First-principles data

reaction [CH3][N]1[SiH]2[N]([CH3])[C]12[CH3]* → [CH3][N]1[Si]2[N]([CH3])[C]12[CH3]* + H* on Ni/Si-terminated NiSi(010) (axes b < a < c) by optB88-vdW//rev-vdW-DF2 (remark: the same calculation in rev-vdW-DF2 missed its lab check; a pose with a barely broken bond is lower; it probably has a faster way to split) -> activation energy (Ea) relative to the adsorbed reactant state 0.62 eV
reaction Cu(Cp)* → Cu(cyclo[CCHCHCHCH])* + H* on Cu(111) by rev-vdW-DF2 (remark: this method missed its lab check) -> activation energy (Ea) relative to the adsorbed reactant state 1.58 eV
AlClF* → AlCl* + F* step on Al-terminated D0₂₃-ZrAl₃(110) by optB88-vdW//rev-vdW-DF2 (remark: the same calculation in rev-vdW-DF2 missed its lab check) -> activation energy (Ea) relative to the adsorbed reactant state 0.54 eV
the reaction Ta((CH3)3CN)(N(CH3)2)3(NH2)* → Ta((CH3)3CN)(N(CH3)2)3* + NH2* on N-terminated ε-TaN(10-11) by rev-vdW-DF2 (remark: this method missed its lab check) -> activation energy (Ea) relative to the adsorbed reactant state 0.26 eV
surface reaction SiH₃Cl_ad → SiH₃_ad + Cl_ad on Si-terminated MoSi₂(112) (tetragonal phase) in the presence of 5.6 coadsorbed I per nm², lateral cell area: 1.24 nm² by r²SCAN+rVV10//rev-vdW-DF2 (remark: the same calculation in rev-vdW-DF2 missed its lab check on clean surfaces' barriers; the surface itself rearranges; the barrier may be too high, as the path starts above the reactants' lowest state; the layer rearranges into a higher form than its reference, and a lower one may exist; the search may have missed a lower arrangement of the layer) -> activation energy (Ea) relative to the adsorbed reactant state 1.57 eV, activation barrier for the back reaction starting from separately adsorbed products 1.54 eV
reaction Ru(cymene)(tmm)* → Ru(cyclo[C(C(CH3)2)CHCHC(CH3)CHCH])(tmm)* + H* on Ru(0001) precovered with 7.5 NH per nm², 1.59 nm² cell, cymene: p-cymene, tmm: trimethylenemethane by r²SCAN+rVV10//rev-vdW-DF2 (remark: the same calculation in rev-vdW-DF2 missed its lab check on clean surfaces' barriers; the layer has a lower arrangement that the search missed) -> activation energy (Ea) relative to the adsorbed reactant state 0.70 eV
the reaction Hf(cyclo[CCHCHCHCH])Cl3* → HfCl3* + cyclo[CCHCHCHCH]* on Hf/N-terminated HfN(100) by optB88-vdW//rev-vdW-DF2 (remark: the same calculation in rev-vdW-DF2 missed its lab check) -> activation energy (Ea) relative to the adsorbed reactant state 2.31 eV
splitting of CHCCHCHCO* into co-products CHCHCCH* and CO* on the (100) face of iridium by rev-vdW-DF2 (remark: this method missed its lab check) -> activation energy (Ea) relative to the adsorbed reactant state 0.35 eV
splitting of SiI₃OH* into SiI₃* and OH* on the Mo₅Si₃(110) surface with silicon as the outermost layer by rev-vdW-DF2 (remark: this method missed its lab check; an adsorbed state has a lower form, perhaps behind a barrier; the path may rise further; only an estimate, as no saddle converged) -> activation energy (Ea) relative to the adsorbed reactant state 0.19 eV
reaction Al(Me-amd)(CH3)2* → Al(Me-amd)(CH3)* + CH3* on Al/Cu-terminated η2-CuAl(001) (axes b < c < a), Me-amd: N,N'-dimethylacetamidinate by rev-vdW-DF2 (remark: this method missed its lab check) -> activation energy (Ea) relative to the adsorbed reactant state 0.42 eV, apparent activation energy relative to the gas-phase reactant -1.49 eV
the reaction CH3CH(CH3)OH* → CH3CH(CH2)OH* + H* on Rh(111) precovered with 6.0 Cl per nm², 1.01 nm² cell by optB88-vdW//rev-vdW-DF2 (remark: the same calculation in rev-vdW-DF2 missed its lab check on clean surfaces' barriers) -> activation energy (Ea) relative to the adsorbed reactant state 0.94 eV, change in apparent activation energy relative to the clean surface, both measured from the gas phase 0.04 eV
surface reaction SiClN(CH₃)₂* → SiN(CH₃)₂* + Cl* on the Si-terminated MnP-type RhSi(011) surface (axes b < a < c) by rev-vdW-DF2 (remark: this method missed its lab check) -> activation energy (Ea) relative to the adsorbed reactant state 0.58 eV
SiI₂OCH₃* → SiIOCH₃* + I* step on ZrSi₂(021) with Si termination and axes c < a < b by rev-vdW-DF2 (remark: this method missed its lab check) -> activation energy (Ea) relative to the adsorbed reactant state 0.18 eV
cleavage of SiHCl₃* into SiHCl₂* + Cl* on a Mo₃Si(110) slab terminated by Si and pre-covered by 3.7 N(CH₃)₂ per nm², lateral cell area: 1.35 nm² by rev-vdW-DF2 (remark: this method missed its lab check on clean surfaces' barriers; the barrier may be too high, as the path starts above the reactants' lowest state; the search may have missed a lower arrangement of the layer; a lower path may have been missed; DFT didn't follow the whole path) -> activation energy (Ea) relative to the adsorbed reactant state 1.19 eV, apparent activation energy relative to the gas-phase reactant 0.85 eV
H abstraction, Mo((CH₃)₃CN)2(N(CH₃)₂)2(ads) → Mo((CH₃)₃CN)2(CH₃NCH₂)(N(CH₃)₂)(ads) + H(ads), on Mo(321) with 5.4 Al atoms/nm² preadsorbed, lateral cell area: 1.67 nm² by rev-vdW-DF2 (remark: this method missed its lab check on clean surfaces' barriers) -> activation energy (Ea) relative to the adsorbed reactant state 0.49 eV, apparent activation energy relative to the gas-phase reactant -2.48 eV
decomposition of adsorbed cyclic CH₂CH₂CHCHCH₂CHCHCH into adsorbed cyclic CH₂CHCHCH₂CHCHCHCH plus adsorbed H on θ-CuAl₂(101) with Al/Cu termination by r²SCAN+rVV10//rev-vdW-DF2 (remark: the same calculation in rev-vdW-DF2 missed its lab check) -> activation energy (Ea) relative to the adsorbed reactant state 1.14 eV
elementary step Al(C2H5)2(Cp)* -> Al(C₂H₅)₂* + (Cp)* on the Al/Rh-terminated RhAl(110) slab by r²SCAN+rVV10//rev-vdW-DF2 (remark: the same calculation in rev-vdW-DF2 missed its lab check; an adsorbate's ring lies on the surface, and has nearly left its metal) -> activation energy (Ea) relative to the adsorbed reactant state 0.74 eV
Si₂H₆* dissociation to SiH₃SiH₂* + H* over F-precovered (15.4 nm⁻²), Si-terminated C54-TiSi₂(111), lateral cell area: 1.36 nm² by rev-vdW-DF2 (remark: this method missed its lab check on clean surfaces' barriers; the surface itself rearranges; the layer rearranges into a lower form than its reference; it may split as it lands; the layer has a lower arrangement that the search missed; counts from the reactant's rearranged layer; the top may be too high, as its layer is in a higher form than the reactant's; may include a further rebuilding of the surface) -> activation energy (Ea) relative to the adsorbed reactant state 1.58 eV
the reaction CHCHCHCHC* → CHCHCHC* + CH* on Si-terminated HfSi(210) (axes b < c < a) by RPBE//rev-vdW-DF2 (remark: the barrier may be too low, as DFT didn't follow the whole path) -> activation energy (Ea) relative to the adsorbed reactant state 1.18 eV
reaction Al(dmap)Cl* → AlCl* + dmap* on Al-terminated Ni2Al3(10-11), dmap: 1-dimethylamino-2-propoxide by rev-vdW-DF2 (remark: this method missed its lab check; DFT didn't follow the whole path) -> activation energy (Ea) relative to the adsorbed reactant state 1.23 eV
reaction Al(CH₃CH(CH₂)CH₃)3* → Al(CH₃CH(CH₂)CH₃)2* + CH₃CH(CH₂)CH₃* on Al-terminated RuAl(100) by r²SCAN+rVV10//rev-vdW-DF2 (remark: the same calculation in rev-vdW-DF2 missed its lab check) -> activation energy (Ea) relative to the adsorbed reactant state 1.01 eV
the reaction Co(iPr-dad)2* → Co(CH3CH(CH3)NCHCNCH(CH3)CH3)(iPr-dad)* + H* on Si-terminated CoSi2(111) precovered with 4.0 CH3 per nm², 1.49 nm² cell, iPr-dad: 1,4-diisopropyl-1,4-diazabutadiene by RPBE//rev-vdW-DF2 (remark: the layer rearranges into a higher form than its reference, and a lower one may exist; the reactant is unbound in this method, so this means little) -> activation energy (Ea) relative to the adsorbed reactant state 1.42 eV
reaction Sc(Me-amd)3* → Sc(CH3NC(CH3)NCH2)(Me-amd)2* + H* on Al/Sc-terminated Al3Sc(111) precovered with 15.3 Al per nm², 2.03 nm² cell, Me-amd: N,N'-dimethylacetamidinate by optB88-vdW//rev-vdW-DF2 (remark: the same calculation in rev-vdW-DF2 missed its lab check on clean surfaces' barriers; the surface itself rearranges; the layer rearranges into a higher form than its reference, and a lower one may exist) -> activation energy (Ea) relative to the adsorbed reactant state 1.51 eV, apparent activation energy relative to the gas-phase reactant -1.92 eV
surface reaction Mo(NH₃)P(PF₃)₄(ads) → Mo(NH₃)(PF₃)₄(ads) + P(ads) on the Mo/N-terminated (001) plane of β-Mo₂N by optB88-vdW//rev-vdW-DF2 (remark: the same calculation in rev-vdW-DF2 missed its lab check) -> activation energy (Ea) relative to the adsorbed reactant state 0.81 eV
the reaction SiH3N(CH3)2* → SiH2N(CH3)2* + H* on Si-terminated IrSi(011) (axes b < a < c) precovered with 19.1 Ir per nm², 1.57 nm² cell by RPBE//rev-vdW-DF2 (remark: it may split as it lands; the saddle is mainly another motion than the bond's breaking) -> activation energy (Ea) relative to the adsorbed reactant state 0.13 eV
reaction Co(tmeda)Cl2* → Co(tmeda)Cl* + Cl* on Co/Si-terminated CoSi(100) precovered with 14.1 Si per nm², 1.56 nm² cell, tmeda: tetramethylethylenediamine by rev-vdW-DF2 (remark: this method missed its lab check on clean surfaces' barriers; the surface itself rearranges; an adsorbed state may be short-lived) -> activation energy (Ea) relative to the adsorbed reactant state 0.14 eV
dissociation of adsorbed CH₂NCH into adsorbed CHNCH and H on Pt(111) by RPBE//rev-vdW-DF2 -> activation energy (Ea) relative to the adsorbed reactant state 0.84 eV
SiH₃SiHSiH₃* → SiH₃SiH* + SiH₃* step on the ScSi(010) slab with Sc and Si in its terminating layer (bulk axis order c < a < b) by rev-vdW-DF2 (remark: this method missed its lab check) -> activation energy (Ea) relative to the adsorbed reactant state 0.30 eV
the reaction Ta(CH3)3Cl2* → Ta(CH2)(CH3)2Cl2* + H* on Si-terminated TaSi2(10-12) precovered with 3.9 N(CH3)2 per nm², 1.53 nm² cell by optB88-vdW//rev-vdW-DF2 (remark: the same calculation in rev-vdW-DF2 missed its lab check on clean surfaces' barriers; the surface itself rearranges; the layer rearranges into a higher form than its reference, and a lower one may exist; getting through the layer probably has a higher barrier) -> activation energy (Ea) relative to the adsorbed reactant state 1.93 eV, apparent activation energy relative to the gas-phase reactant 1.25 eV
reaction Ti(CH3NCH2)(N(CH3)2)2(Cp)* → Ti(N(CH3)2)2(Cp)* + CH3NCH2* on Si-terminated TiSi(210) (axes b < c < a) by r²SCAN+rVV10//rev-vdW-DF2 (remark: the same calculation in rev-vdW-DF2 missed its lab check; the barrier may be too low, as DFT didn't follow the whole path) -> activation energy (Ea) relative to the adsorbed reactant state 0.18 eV
reaction Ni(CH2CHCH2)(Cp)* → Ni(CH2CHCH)(Cp)* + H* on Si-terminated NiSi2(111) precovered with 15.6 Ni per nm², lateral cell area: 1.15 nm² by r²SCAN+rVV10//rev-vdW-DF2 (remark: the same calculation in rev-vdW-DF2 missed its lab check on clean surfaces' barriers) -> activation energy (Ea) relative to the adsorbed reactant state 1.05 eV, apparent activation energy relative to the gas-phase reactant -1.77 eV